Computed values

| Compound | System | Theory | Remark | Result |
|---|---|---|---|---|
| amorphous oxide of Ga and Zn in the atomic ratio 1:2 | Zn atom (bonded to 4 O; 3.35 Å from the defect) at interstitial H (charge -1; as H on metal; nearest metals Zn at 1.7 Å, Ga at 1.8 Å, Ga at 2.7 Å, Zn at 2.8 Å and Zn at 3.0 Å) | r²SCAN | such values missed their lab check; a learned potential made the glass; usually not the lowest form at this charge; includes a lasting rearrangement of the glass | QCC C_Q for Zn-67 17.2 MHz; electric field gradient asymmetry parameter 0.62 |
| amorphous Ga-Zn oxide (Ga:Zn = 1:5) | Zn atom (bonded to 4 O; 3.91 Å from the defect) at interstitial H (charge +1; as a hydroxyl; nearest metals Zn at 2.3 Å, Zn at 2.4 Å, Zn at 2.4 Å, Ga at 2.6 Å and Zn at 3.1 Å) | HSE06 on r2SCAN geometries | such values missed their lab check; a learned potential made the glass; includes a lasting rearrangement of the glass | QCC C_Q for Zn-67 -38.3 MHz |
| amorphous oxide of Ga and Zn in the atomic ratio 1:1 | Zn atom (bonded to 4 O at 1.93 to 2.11 Å), undefected host, quenched structure no. 7 | r2SCAN with semicore states | such values missed their lab check; a learned potential made the glass | QCC C_Q for Zn-67 39.6 MHz |